Simulation summary

WC gives Zr2FePd in P4/mmm (spins parallel) an average volume per atom of 16.9 A^3/atom. GGA-PBEsol predicts that orthorhombic LiCuAg3Zn4 in Imm2, no. 44 (+1% equibiaxial strain in (010)) has a calculated Eg of 0.00 eV. r2SCAN+rVV10 predicts that Sn2Ge2SeTe3 in Pm (-0.8% uniaxial strain along [010]) has an average volume per atom of 29.1 A^3/atom. GGA-PBEsol gives monoclinic Mo2S3 in P21/m, no. 11 (+2.25% equibiaxial strain in (001)) an E_strain of 9.198 meV per atom and a direction-averaged in-plane stress σip (positive for tension) of 4.210 GPa. GGA-PBEsol predicts that orthorhombic TiCuGa2 in Cmcm, no. 63 has an average volume per atom of 14.5 A^3/atom. MACE-MPA-0+D3(BJ) (machine-learned potential) predicts that orthorhombic Tl2O2ClBr in Pmm2, no. 25 has a lowest optical-branch frequency at the BZ center (negative for an imaginary mode) of 49.20 cm^-1. MACE-MPA-0 (machine-learned potential) gives hexagonal Mn5Ge in P-62m, no. 189 a compression modulus of 140 GPa. PBEsol0 predicts that Al4PSb3 in R3m has a calculated minimum direct energy gap of 1.523 eV. r2SCAN+rVV10 predicts that monoclinic PdSnS2Te in C2/m, no. 12 has a mean Sn-site bond distance (CN = 3) of 2.421 Å. MACE-MPA-0 (machine-learned potential) predicts that tetragonal AgCu2GaTe4 in I-42m, no. 121 has a VRH shear modulus G of 12.74 GPa, an aggregate Young's modulus Y (VRH) of 34.82 GPa, an elastic stiffness constant C11 of 54.99 GPa, an elastic stiffness constant C12 of 39.23 GPa, an elastic stiffness constant C13 of 37.24 GPa and an elastic stiffness constant C33 of 53.16 GPa. Stillinger-Weber (force field) predicts that cubic HgTe in F-43m, no. 216 (-1% equibiaxial strain in (110)) has an E_strain of 1.341 meV per atom and a direction-averaged in-plane stress σip (positive for tension) of -0.639 GPa. r²SCAN predicts that tetragonal CaIr2Al7 in I4/mmm, no. 139 has a crystallographic density Dx of 5.707 g/cm^3, a mean distance to the closest neighbouring atom of 2.606 Å, a unit cell dimension a of 4.245 Å, a cell length c of 19.81 Å and an average Al-site bond length (first coordination sphere) of 2.803 Å. PET-OMAD-S (machine-learned potential) predicts that B2PN in P-6m2 (Pmm2 order with 0% unlike pairs) (remark: doubtful: it includes the strain energy of another functional's geometry) has a ΔE relative to the Amm2 configuration of 409.0 meV per atom. HSE gives tetragonal Zr2Si in I4/mcm, no. 140 (+1.5% uniaxial deformation along [001]) a density of states within about 0.2 eV of the Fermi energy of 0.297 states/eV per atom. HSE predicts that CoAuCu3In in P3m1 has a ΔHf of -0.08 eV atom⁻¹. GGA-PBEsol gives monoclinic Ni3AgSn3 in Cm, no. 8 an average volume per atom of 16.8 A^3/atom.